First-principles data

1. orthorhombic B1 Pr1 S3 (space group Pna2$_1$, no. 33): PBE density 3.92 g/cm³, energy above competing phases -12 meV/atom
2. cubic Co2 Li1 O4 (space group Fd$\bar{3}$m, no. 227): r2SCAN+rVV10 volume 8.8 Å³/atom